DFT results

formula, space group, system, method, remark, C_Q(⁶⁹Ga) [MHz], nuclear quadrupole coupling asymmetry η
wurtzite GaN, P63mc, "Fe–vacancy complex (FeGa–VN), charge +1, spin 5/2, about Cs symmetry, nucleus: Ga with 4 N at 1.94 to 1.95 Å, 3.19 Å from the atom with the most spin, mean of 2 alike", HSE06, "the sign means little, as η is near 1", 4.30, 0.91